Formula, Case, Theory, Remark, Length of the new Si-H bond in the product [Å]
hydrogen-terminated silicon (111) with one Si-H bond per top-layer atom, "etch step (*Si)GeH2F + H2O(g) → *SiH + GeH2F(OH)(g) (H2O breaking the last Ge-Si back bond), 1.15 nm² cell", r2SCAN+rVV10, -, 1.50
"H-covered Si0.5Ge0.5(100) surface (2×1, 1 H on each dimer atom)", "etch step (*Ge)(*Si)SiH2 + H(g) → (*Ge)SiH3 + *Si• (H• breaking the Si-Si back bond; once the site has reacted with 1 H2), at a site with one Si that starts bonded to H at 1.49, H at 1.49, Si at 2.35 and Ge at 2.39 Å, whose 2.35 Å bond breaks, 1.22 nm² cell", r2SCAN+rVV10, one random arrangement of the alloy, 1.49